[DFT (PBEsol)] single Cu adatom on the Al(111) surface alloy with 25 at.% Co in the outermost layer (remark: the adatom is partly embedded, or the surface buckles under it; the clean slab's structure differs between functionals; the added element's arrangement is assumed): nearest-neighbor Al distance at the lowest-energy site = 2.47 Å, had at the global-minimum site (zero at the clean surface's outermost atom) = -0.04 Å, net Bader charge at the lowest-energy adsorption site = -1.26 e, abs(μ_spin) on the adatom (Hirshfeld, lowest site) = 0.00 μ_B